Task: estimate the GGA-PBEsol result for InGa3Al2N6 [Cm] (-2% uniaxial deformation along [100]).
Answer: longest distance from In to its first shell of neighbours 2.121 Å and mean transverse strain 0.547 %

Q: What does GGA-PBEsol give for In2GeSiO7 [Cm] ((001)-plane biaxial strain: -1%)?
A: The longest distance from In to its first shell of neighbours is 2.284 Å and the strain normal to the (001) plane is 1.034 %.

Q: What does GGA-PBE give for InGaAlAs3 [Imm2] (-1.5% uniaxial strain along [010])?
A: The longest distance from In to its first shell of neighbours is 2.641 Å and the mean transverse strain is 0.372 %.

Task: estimate the r2SCAN meta-GGA result for Y2Sc2InGa2N7 [Imm2] ((010)-plane biaxial strain: -1%).
Answer: longest distance from In to its first shell of neighbours 2.371 Å and strain normal to the (010) plane 0.803 %

Task: estimate the GGA-PBEsol result for NiAuIn2 [P2/m] (+0.75% biaxial strain in the (100) plane).
Answer: longest distance from In to its first shell of neighbours 2.956 Å and strain normal to the (100) plane -0.851 %

Task: estimate the GGA-PBEsol result for Ag2In3 [C2/m] (remark: doubtful: the k-mesh, or the interpolation on it, may be too coarse).
Answer: longest distance from In to its first shell of neighbours 3.295 Å

Q: What does GGA-PBEsol give for orthorhombic InS?
A: The longest distance from In to its first shell of neighbours is 2.773 Å.

Task: estimate the r2SCAN meta-GGA result for In6PAs2Sb3 [Cm] (+0.5% biaxial strain in the (100) plane).
Answer: longest distance from In to its first shell of neighbours 3.248 Å and strain normal to the (100) plane -0.271 %